- o-HfO₂ (space group No. 29), C-Ti pair (C_O–Ti_Hf), charge +1, spin 1/2, on the O site with 3 Hf at a mean 2.10 Å, about C1 symmetry, nucleus: Ti with 6 O at 1.92 to 2.20 Å and 1 C at 1.94 Å, part of the defect, 1.94 Å from the atom with the most spin: DD-PBE0 on HSE06 geometries (remark: not checked against measurements; this charge is never the stable one; the electron may be partly the host's own) quadrupole coupling constant eQV_zz/h for titanium-47 -55.8 MHz
- hydroxylated β-Ga₂O₃(010) (5.8 terminal OH/nm², 5.8 bridging OH/nm²), C atom (in CH3O3S; bonded to 3 H and S) of the adsorbed product of the step OH* + MeSO3H → O3SMe* + H2O, adsorbed at a surface density of 0.73 × 10¹⁴ per cm²: HSE06 ΔSCF on r2SCAN+rVV10 geometries (remark: not checked against measurements; the product may have lower forms) C 1s binding energy shift with respect to C bound to 3 H and one S in gaseous methanesulfonic acid -1.43 eV